| formula | system | functional | remark | binding energy of the Cu 2p3/2 photoemission line (zero at the Fermi level, calibrated using one measured line) [eV] | ΔE_B(Cu 2p3/2) relative to the substrate line [eV] | Cu 2p3/2 BE shift from the substrate line (initial-state part only) [eV] | core-hole screening contribution to the Cu 2p3/2 BE shift relative to the substrate signal [eV] |
|---|---|---|---|---|---|---|---|
| pristine Cu(111) | surface Cu atom (bonded to 9 Cu, and to O of the adsorbate; 0.1 Å above the adsorbate-free surface's top heavy atom) beside intact adsorbed Co(CO)3(NO), θ = 1.14 nm⁻² | r2SCAN ΔSCF on r2SCAN+rVV10 geometries | its lab check passed, but had no case like this | 932.52 | -0.28 | -0.22 | -0.06 |